According to DFT-r2SCAN, the (100) surface of HgZn2S3 (Imm2) (5.8 Å film) has an IP of 6.11 eV. According to PET-MAD-S 1.6+D3(BJ) (machine-learned potential), a Ti atom occupying a Sc lattice site (Ti$_{Sc}$) (site 1 of 3) in ordered Sc$_{0.5}$Al$_{0.5}$N (P4mm, #99) (1 of 12 replaced) has a substitution energy of 0.10 eV. At the DFT-PBEsol level, a (010)-oriented surface of Rb$_{2}$WF$_{4}$Cl$_{2}$ (C2/m, #12) (6.2 Å slab) shows an IP of 2.39 eV. At the DFT-HSE06 level, In2La2Se5TeZn2 (Pm) shows a bulk modulus K of 17 GPa.